Computed values

formula; space group; method; result
ZrMoSn2S8; C2/m; PET-MAD-S 1.6 (machine-learned potential); minimum optical phonon frequency ω_min at the Γ point (imaginary modes negative) 40.27 cm^-1
orthorhombic Ag5CuHf6; Cmm2; PET-OMat-S (machine-learned potential); minimum optical phonon frequency ω_min at the Γ point (imaginary modes negative) 55.66 cm^-1
monoclinic Ni4Ti2ZrHfGe4; Pm; hybrid DFT (HSE06); minimum optical phonon frequency ω_min at the Γ point (imaginary modes negative) 114.0 cm^-1
trigonal Zn5Mg3O8; P3m1; DFT (r2SCAN); "minimum optical phonon frequency ω_min at the Γ point (imaginary modes negative) 46.59 cm^-1; lattice thermal conductivity at room temperature, averaged over x, y and z 31.16 W m⁻¹ K⁻¹; lattice thermal conductivity perpendicular to the c axis at room temperature 37.69 W m⁻¹ K⁻¹; phonon thermal conductivity along the c-axis at room temperature 18.09 W m⁻¹ K⁻¹; isotopically pure lattice thermal conductivity κ_pure at room temperature, averaged over x, y and z 33.85 W m⁻¹ K⁻¹"